Computed values

At the r2SCAN level, the (11-20) surface of MgZnO2 [R3m] (9.8 Å film) (remark: doubtful: it includes the strain energy of another functional's geometry) shows a surface energy of 1.30 J/m2.

At the AM05 level, the (11-20) surface of AlH3 [R-3c] (6.7 Å film) (remark: doubtful: it includes the strain energy of another functional's geometry) shows a surface energy of 0.58 J/m2.

According to PBEsol, the (010) facet of PtNiGeSi [No. 11] (film thickness 5.3 Å) (remark: doubtful: the cell's symmetry or starting geometry may have kept it from a lower structure) has a surface energy of 1.67 J/m2.

At the PBE level, the (001) facet of Ni (film thickness 8.8 Å) shows a surface energy of 2.22 J/m2. Measurements on Ni (Fm-3m) find a mean surface energy of 2.385 J/m² (high temperature, printed temperature unit doubtful).

According to PBEsol, the (112̄0) facet of ordered ZnS₀.₇₅Te₀.₂₅ [No. 156] (film thickness 7.8 Å) has a surface energy of 0.31 J/m2.

At the r2SCAN level, the (110) surface of MnCoAl2 [P4/mmm] (7.9 Å film) (remark: doubtful: it includes the strain energy of another functional's geometry) shows a surface energy of 2.02 J/m2.

According to SevenNet-l3i5 (machine-learned potential), the (112̄0) facet of ZnInAlO₄ [No. 160] (film thickness 6.6 Å) has a surface energy of 1.00 J/m2.

At the LDA level, the (100) facet of Rb₂PtS₂ [No. 71] (film thickness 7.4 Å) (remark: doubtful: it includes the strain energy of another functional's geometry) shows a surface energy of 1.01 J/m2.

At the r2SCAN level, the (11-20) surface of 9R Li [R-3m] (4.6 Å film) (remark: doubtful: it includes the strain energy of another functional's geometry) shows a surface energy of 0.47 J/m2.

At the PBE level, the (10-10) surface of InSn [P63/mmc] (15.9 Å film) shows a surface energy of 0.40 J/m2.

According to PBEsol, the (112̄0) facet of RhCo [No. 187] (film thickness 7.9 Å) has a surface energy of 2.75 J/m2.

At the PBE+D3(BJ) level, the (100) facet of rutile SnO₂ (film thickness 12.0 Å) (remark: doubtful: it includes the strain energy of another functional's geometry) shows a surface energy of 1.42 J/m2.

According to PET-MAD-S 1.6 (machine-learned potential), the (112̄0) facet of α-NaFeO2-type SrHfN₂ (film thickness 6.6 Å) has a surface energy of 1.41 J/m2.

According to MACE-MPA-0 (machine-learned potential), the (100) facet of CuV₂O₆ [No. 2] (film thickness 13.8 Å) has a surface energy of 0.35 J/m2.

At the MACE-MPA-0 (machine-learned potential) level, the (11-20) surface of InAlSb2 [P3m1] (6.7 Å film) shows a surface energy of 0.37 J/m2.

According to PBE, the (11-20) surface of InGaZnO4 [R3m] (5.0 Å film) has a surface energy of 1.06 J/m2.

At the r2SCAN+rVV10 level, the (110) surface of BaSi2 [I41/amd] (6.6 Å film) (remark: doubtful: it includes the strain energy of another functional's geometry) shows a surface energy of 0.72 J/m2.

At the PBE level, the (100) facet of orthorhombic perovskite BaZrS₃ (film thickness 10.8 Å) shows a surface energy of 0.50 J/m2.

At the LDA level, the (110) surface of MnNiAl2 [P4/mmm] (7.9 Å film) (remark: doubtful: it includes the strain energy of another functional's geometry) shows a surface energy of 2.19 J/m2.

At the PET-MAD-S 1.6 (machine-learned potential) level, the (100) facet of RhGe [No. 62] (film thickness 8.6 Å) shows a surface energy of 2.04 J/m2.

At the MACE-MPA-0 (machine-learned potential) level, the (100) surface of TiMoN [I-4m2] (8.4 Å film) shows a surface energy of 1.96 J/m2.

At the PET-OMat-S (machine-learned potential) level, the (100) surface of CoNiCu [Imm2] (6.2 Å film) shows a surface energy of 2.19 J/m2.

According to PET-MAD-S 1.6 (machine-learned potential), the (112̄0) facet of SrAlGe [No. 187] (film thickness 4.3 Å) has a surface energy of 0.88 J/m2.

At the PBE+D3(BJ) level, the (001) facet of MgO (film thickness 12.7 Å) (remark: doubtful: it includes the strain energy of another functional's geometry) shows a surface energy of 1.38 J/m2. When it is measured, the surface energy is 1.2 J/m² (rock-salt, (001) face).